Simulation summary

tin nitride (P31c, trigonal), V_N× (site 4 of 4), supercell size: 28 atoms; LAK (remark: doubtful); total magnetization of the cell 0.185 μB; largest atomic spin magnetic moment 0.028 μB
TaNb2MoAl12 (Pmmm, orthorhombic); PBEsol; DOS near EF (about ±0.4 eV) 0.261 states/eV per atom
SnZnSeTe (P3m1), Cu substituting for Sn (3-fold site), 1 in 8; B3LYP (remark: doubtful: the step to a band edge, which was taken from another method's bands, may not hold here); calculated energy gap between occupied and unoccupied states 0.000 eV
Mn2Fe3(010) slab (Fmmm, orthorhombic), 5.9 Å thin film; optB88-vdW (remark: doubtful); magnetic moment 1.78 μB/atom
TiW2(100) slab (Fmmm, orthorhombic), 9.5 Å thin film; PBEsol; vacuum work function 4.14 eV
tetragonal lead titanate; PBEsol (remark: doubtful); unit cell dimension c 4.258 Å [expt.: a = 3.903, c = 4.144 Å (tetragonal perovskite, 298 K)]
GeSiCSn(11-20) slab (P3m1, trigonal), 7.4 Å thin film; PBE; electron affinity (EA) 4.32 eV
B2 IrAl (Pm-3m), (110) surface, 12.7 Å film; PBE (remark: doubtful: it includes the strain energy of another functional's geometry); surface energy 1.72 J m-2
2H-tungsten ditelluride (P6_3/mmc, hexagonal), two-dimensional structure, 1L; LDA; ionization potential (IP) 4.98 eV
Sn2SeTe(11-20) slab (R-3m, rhombohedral), 6.5 Å thin film; LDA; vacuum work function 4.56 eV
B33 ZrNi (Cmcm), (001) surface, 12.2 Å film; revPBE; DOS near EF (about ±0.2 eV) 0.827 states/eV per atom
MgSnI4Br2, two-dimensional structure; PBE+D3 (remark: doubtful: it includes the strain energy of another functional's geometry); ΔE_mix vs. isostructural 2D MgSnBr6 and 2D MgSnI6 1.664 meV per atom
Co2GeSi (P2_1, monoclinic), Co_Si× (next to 7 Co, 5 Ge and 1 Si), 32-atom cell, chemical potentials of the pure elements; SevenNet-l3i5 (machine-learned potential); E_f 1.26 eV
Cs2Ni3Se4(110) slab (Fmmm, orthorhombic), 5.4 Å thin film; PBE; vacuum work function 2.90 eV
LiPd2Sn (Fm-3m, cubic), Cu_Pd, 1 out of 16; PBEsol; DOS near EF (about ±0.4 eV) 0.382 states/eV per atom
Al2AsSb (P3m1, trigonal), V_Sb×, supercell size: 36 atoms; PBEsol+D3; calculated largest energy gap near the Fermi level 0.402 eV; calculated energy gap between occupied and unoccupied states 0.000 eV
CuPt-ordered Ga2AsSb (R3m), Cd substituting for Ga (next to 1 As and 3 Sb), 1 in 14; LDA; DOS near EF (about ±0.4 eV) 0.141 states/eV per atom
hafnium titanate(001) slab (C2/m, monoclinic), 13.0 Å thin film; PBE; surface energy 1.12 J m-2
SnPt2S6 (P-31m, trigonal), two-dimensional structure, 2-layer; optB88-vdW; ionization potential (IP) 6.41 eV
PtCoSi4 (R-3m, rhombohedral); PBE; calculated energy band gap 0.00 eV
wurtzite cadmium telluride(10-10) slab (P6_3mc, hexagonal), 4.0 Å thin film; MACE-MPA-0+D3(BJ) (machine-learned potential); surface energy 0.29 J m-2
CdZnSe2(11-20) slab (P3m1, trigonal), 6.2 Å thin film; SevenNet-0+D3(BJ) (machine-learned potential); surface energy 0.45 J m-2
4H-tin disulfide, two-dimensional structure, 3-layer; PBE+D3(BJ); ionization potential (IP) 6.66 eV [expt.: SnS2 (P-3m1): ionisation energy = 6.54 eV]
MoTaS4 (P-6m2), neutral Ta-on-Mo antisite, 24-atom cell, from the pure elements; rev-vdW-DF2; E_f -0.55 eV